Calculated properties

compound  space group  system  method  remark  result
C2N4O4S3  #15  biaxially strained by -3% in the (001) plane  HSE06+D3  -  longest distance from N to its first shell of neighbours 1.562 Å; strain normal to the (001) plane 1.854 %
Zr3Ti3C2N4  #25  -  r²SCAN  -  longest distance from N to its first shell of neighbours 2.302 Å
BaMn2NP  #63  -  GGA-PBEsol  not the ground state  longest distance from N to its first shell of neighbours 1.803 Å
HfZr2VN4  #8  +1.5% strain applied along the [100] axis  GGA-PBEsol  -  longest distance from N to its first shell of neighbours 2.306 Å; mean transverse strain -0.399 %
Zn3CdGa2N2O4  #1  -  r²SCAN  -  longest distance from N to its first shell of neighbours 2.176 Å
CH8N4O4Te  #2  biaxially strained by +1% in the (100) plane  r²SCAN+D3(BJ)  -  longest distance from N to its first shell of neighbours 1.069 Å; strain normal to the (100) plane -0.604 %
MgScNO  #57  under 4.5 GPa pressure  HSE06  -  longest distance from N to its first shell of neighbours 2.178 Å; change in volume -2.801 %
C4H5NO4S  #2  biaxially strained by +3% in the (001) plane  HSE06+D3  -  longest distance from N to its first shell of neighbours 1.044 Å
C31H27NO  #1  biaxially strained by -1.2% in the (100) plane  rVV10  -  longest distance from N to its first shell of neighbours 1.478 Å; strain normal to the (100) plane 1.595 %
beta-acetonitrile (methyl cyanide)  -  under 2 GPa pressure  HSE06+D3  -  longest distance from N to its first shell of neighbours 1.154 Å; change in volume -12.68 %
C14H16Ag2N6O8  #2  under 2 GPa pressure  r²SCAN+D3(BJ)  -  longest distance from N to its first shell of neighbours 1.379 Å; change in volume -9.073 %
thiourea (CH4N2S)  Pnma  at 4.5 GPa  r²SCAN+D3(BJ)  -  longest distance from N to its first shell of neighbours 1.020 Å; change in volume -18.06 %
C10H8BrN3O2  P21/m  -2% biaxial strain in the (001) plane  r²SCAN+D3(BJ)  -  longest distance from N to its first shell of neighbours 1.432 Å
C50H60N4S2  P-1  at 2 GPa  r²SCAN+D3(BJ)  -  longest distance from N to its first shell of neighbours 1.157 Å
TaNbN2  #8  under 12 GPa pressure  r²SCAN  -  longest distance from N to its first shell of neighbours 2.108 Å; change in volume -4.457 %
C8H8BrNO2  #4  -  r²SCAN+D3(BJ)  -  longest distance from N to its first shell of neighbours 1.012 Å